r²SCAN run on MoCrC (P3m1), neutral chromium antisite on the molybdenum site, 27-atom cell finished: average outward relaxation of the first-neighbor shell around the defect = -0.054 angstrom, maximum change in position of a host atom = 0.054 angstrom